[rev-vdW-DF2] Si₂H₆* on acac-precovered CoSi(100) (mixed Co–Si termination, 2.6 acac ligands/nm²), 1.56 nm² cell, acac: acetylacetonate (remark: the surface itself rearranges; the layer rearranges into a higher form than its reference, and a lower one may exist; it may split as it lands): shortest Si–Co bond length between adsorbate and surface = 2.25 Å, shortest Si(adsorbate)–Si(surface) bond length = 2.64 Å, shortest H–Si bond length between adsorbate and surface = 1.82 Å, shortest H–Co bond length between adsorbate and surface = 1.51 Å, maximum Si–H bond distance in the adsorbate = 1.86 Å, d(Si–Si) in the adsorbate = 2.40 Å
[rev-vdW-DF2] SiH₃ on Si-terminated CoSi₂(111) with 5.4 preadsorbed CH₃ per nm², slab cell with a surface area of 1.12 nm² (remark: the surface itself rearranges): shortest Si–Co bond length between adsorbate and surface = 2.21 Å, shortest Si(adsorbate)–Si(surface) bond length = 2.51 Å, shortest H–Si bond length between adsorbate and surface = 1.71 Å, maximum Si–H bond distance in the adsorbate = 1.72 Å